Simulation summary

With PBEsol ΔSCF on r2SCAN+rVV10 geometries, we obtain for an N atom (in C8H19HfN2; bonded to 2 C and Hf) of the adsorbed product of the step O-Hf(NEt2)3* → O-Hf(NEt2)(NEtCHMe)* + HNEt2 (earlier: Hf(NEt2)4 binds at O-H and loses NEt2 as HNEt2) on hydroxylated α-cristobalite SiO2(101) (single silanols, 4.9 OH/nm²) (coverage = 0.61/nm2) (remark: not checked against measurements; the product may have lower forms) a core-level N 1s binding-energy shift (relative to N bonded to 2 C and Hf in gaseous Hf(NEt2)4) of -0.08 eV.